DFT results

formula  space group  case  method  remark  result
CaAuBi  F-43m  -  DFT (PBEsol)  -  electronic density of states near the Fermi level (within about 0.4 eV) 0.141 states/eV per atom
Pd3Tl2S2  R-3m  neutral N interstitial, 28-atom cell, from the pure elements  DFT (PBEsol)  -  defect formation energy 2.4 eV
TiNi2Cu  P4/mmm  (110) surface, slab thickness = 4.3 Å  r2SCAN meta-GGA  -  specific surface energy 1.8 J m-2
CoAl2  P4/mmm  Si at the Al position, site fraction 1/16  rev-vdW-DF2  doubtful: it includes the strain energy of another functional's geometry  substitutional energy 0.3 eV
Zn2C2P3N  Cc  -  DFT (PBEsol)  -  heat of formation 0.4 eV atom⁻¹
V4FeGe3  I4/mcm  (100) surface, slab thickness = 9.4 Å  BEEF-vdW  doubtful: it includes the strain energy of another functional's geometry  specific surface energy 2.5 J m-2
Cu4Zn2SiGeS4Te4  Amm2  -  DFT (PBEsol)  -  mixing enthalpy with respect to Fmm2 Cu2ZnGeS2Te2 and Fmm2 Cu2ZnSiS2Te2 0.923 meV atom⁻¹
Sn4PtS5Se5  Cm  2D slab, number of layers: 1  optB88-vdW  doubtful  EA 5.1 eV
LiPb2Cl5  P1  -  MACE-MPA-0 (machine-learned potential)  doubtful  atomic volume 31 A^3/atom
Ag4Cl2IBr  I-4  -  GFN1-xTB (tight binding)  -  reciprocal of the direction-averaged inverse hole effective mass 1.261 m₀; G_H 6.21 GPa; Hill Young's modulus E_H 17.69 GPa; maximum zone-centre phonon frequency ω_max of the modelled cell 204.7 cm⁻¹; mixing enthalpy with respect to I-42d Ag2ClBr and I-42d Ag2ClI -0.711 meV atom⁻¹; Poisson's ratio ν_H in the Hill approximation 0.425
Ti2NiAl  I4/mmm  neutral Al-on-Ni antisite, 32-atom simulation cell  r2SCAN meta-GGA  -  average displacement of first-nearest-neighbor atoms away from the defect site 0.085 Å; maximum change in position of a host atom 0.093 Å
SrCa2N2  P-3m1  (11-20) surface, slab thickness = 9.8 Å  r2SCAN+rVV10  -  specific surface energy 1.3 J m-2